Calculated properties

harmonic transition-state theory on rev-vdW-DF2 predicts that cyclo[C(CHC)CHCHCHCHCH]* + O* → cyclo[C(CC)CHCHCHCHCH]* + OH* on Ru(10-15) (remark: this method missed its lab check on barriers) has a common logarithm of the rate constant of the forward reaction in s⁻¹ per site, at 200 °C and unit coverages of -3.8, a common logarithm of the rate constant of the forward reaction in s⁻¹ per site, at 300 °C and unit coverages of -0.7, a common logarithm of the rate constant of the forward reaction in s⁻¹ per site, at 400 °C and unit coverages of 1.4 and a log10 of the reverse rate constant in s⁻¹ at 300 °C, per site at unit coverages of 2.6.
harmonic transition-state theory on rev-vdW-DF2 gives the reaction AlBr* → Al* + Br* on Mo(111) (remark: this method missed its lab check on barriers) a log₁₀ of the forward rate constant k_f (s⁻¹) at 200 °C of 11.4, a log₁₀ of the forward rate constant k_f (s⁻¹) at 300 °C of 11.5, a log₁₀ of the forward rate constant k_f (s⁻¹) at 400 °C of 11.6, a log10 of the reverse rate constant in s⁻¹ at 300 °C, per site at unit coverages of 7.1 and a log10 of the reaction probability per incident gas molecule at 300 °C of 0.0.